formula  case  functional  remark  quadrupole coupling constant e²qQ/h of ⁷⁵As [MHz]  spin density integrated over the atom's Voronoi cell [electrons]
GaAs (gallium(III) arsenide)  Ga_As, charge +1, spin 3/2, about Td symmetry, nucleus: As with 4 Ga at 2.45 to 2.46 Å, 6.94 Å from the atom with the most spin, mean of 12 alike  PBEsol on HSE06 geometries  the ground state is unsure  -1.53  0.005